First-principles data

vanadium dioxide (VO2) in #141 by hybrid DFT (HSE06) -> largest spin moment on one atom 1.027 μB
Cd2Hg2ZnTe5 in R3m, +0.75% biaxial strain in the (0001) plane by DFT-PBEsol -> volume 34.2 Å³/atom
AgLiTa2S6 in #65, at 3 GPa by PET-OMAD-S (machine-learned potential) -> volume 19.0 Å³/atom
HfVSn2S8 in #12 by DFT (LDA) -> magnetic moment 0.08 μB/atom
TiNbAlC in #164 by DFT (LDA) -> density of states within about 0.2 eV of the Fermi level 0.310 states/eV per atom
PbCdTe2 in P-6m2 by SCAN -> density of states within about 0.2 eV of the Fermi level 0.247 states/eV per atom
CsNiFeAs2 in #119 by PET-OMat-S (machine-learned potential) -> lowest optical phonon at the zone centre (negative if imaginary) 61.60 cm⁻¹
NbTi3O8 in C222 by DFT (r2SCAN) -> magnetic moment 0.06 μB/atom
AlInSb2 in #115, +1.5% [001] uniaxial strain by PET-OMAD-S (machine-learned potential) (remark: without LO-TO splitting) -> highest zone-center phonon 302 cm-1
SnGePb4 in #156, at 1 GPa by PBE+D3(BJ) -> density of states within about 0.2 eV of the Fermi level 0.212 states/eV per atom
YSc3O6 in R3, +3% biaxial strain in the (11-20) plane by PET-OMat-S (machine-learned potential) -> volume 13.0 Å³/atom
Ag2Cu3Al3 in #12 by EAM (force field) (remark: without LO-TO splitting) -> highest zone-center phonon 276 cm-1